compound	case	theory	remark	result
gaseous SnH2(CF3)	name: dihydrido(trifluoromethyl)tin	binary-encounter-Bethe (BEB) theory on Hartree-Fock orbitals with an ωB97M-V threshold	not checked against measurements	peak total electron-impact ionisation cross-section 8.36 Å²; electron impact energy at maximum σ_ion 88 eV
gaseous SbI	name: antimony monoiodide	binary-encounter-Bethe (BEB) theory on Hartree-Fock orbitals with an ωB97M-V threshold	not checked against measurements	peak total electron-impact ionisation cross-section 10.7 Å²; electron impact energy at maximum σ_ion 48 eV
gaseous Ru(C4H6)(CO)3	name: (butadiene)tricarbonylruthenium	binary-encounter-Bethe (BEB) theory on Hartree-Fock orbitals with an ωB97M-V threshold	not checked against measurements; Hartree-Fock's electronic state may differ from DFT's	peak total electron-impact ionisation cross-section 21.4 Å²; electron impact energy at maximum σ_ion 85 eV
gaseous LaCl	name: lanthanum monochloride	binary-encounter-Bethe (BEB) theory on Hartree-Fock orbitals with an ωB97M-V threshold	not checked against measurements; its ionization threshold is unsure; Hartree-Fock's electronic state may differ from DFT's; a ground state's spin is unsure; spin-contaminated	peak total electron-impact ionisation cross-section 11.4 Å²; electron impact energy at maximum σ_ion 48 eV
gaseous GeCl3(NEt2)	name: trichloro(diethylamino)germane	binary-encounter-Bethe (BEB) theory on Hartree-Fock orbitals with an ωB97M-V threshold	not checked against measurements	peak total electron-impact ionisation cross-section 23.8 Å²; electron impact energy at maximum σ_ion 74 eV
gaseous NiCl2(NMe3)	name: dichloro(trimethylamine)nickel	binary-encounter-Bethe (BEB) theory on Hartree-Fock orbitals with an ωB97M-V threshold	not checked against measurements; its ionization threshold is unsure; Hartree-Fock's electronic state may differ from DFT's	peak total electron-impact ionisation cross-section 18.6 Å²; electron impact energy at maximum σ_ion 78 eV
gaseous CF3CN	name: trifluoroacetonitrile	binary-encounter-Bethe (BEB) theory on Hartree-Fock orbitals with an ωB97M-V threshold	-	peak total electron-impact ionisation cross-section 6.67 Å²
gaseous SnPhCl3	name: trichloro(phenyl)tin	binary-encounter-Bethe (BEB) theory on Hartree-Fock orbitals with an ωB97M-V threshold	not checked against measurements	peak total electron-impact ionisation cross-section 23.7 Å²; electron impact energy at maximum σ_ion 72 eV
gaseous ZrCl2(OMe)2	name: dichlorodimethoxozirconium	binary-encounter-Bethe (BEB) theory on Hartree-Fock orbitals with an ωB97M-V threshold	not checked against measurements; Hartree-Fock's electronic state may differ from DFT's	peak total electron-impact ionisation cross-section 18.2 Å²; electron impact energy at maximum σ_ion 80 eV
gaseous n-C3F7OCF=CF2	name: perfluoro(propyl vinyl ether)	binary-encounter-Bethe (BEB) theory on Hartree-Fock orbitals with an ωB97M-V threshold	-	peak total electron-impact ionisation cross-section 16.6 Å²
gaseous PH2(OH)	name: hydroxyphosphine	binary-encounter-Bethe (BEB) theory on Hartree-Fock orbitals with an ωB97M-V threshold	not checked against measurements	peak total electron-impact ionisation cross-section 5.80 Å²; electron impact energy at maximum σ_ion 74 eV
gaseous GaMe2(vinyl)	name: dimethyl(vinyl)gallium	binary-encounter-Bethe (BEB) theory on Hartree-Fock orbitals with an ωB97M-V threshold	not checked against measurements	peak total electron-impact ionisation cross-section 13.9 Å²; electron impact energy at maximum σ_ion 73 eV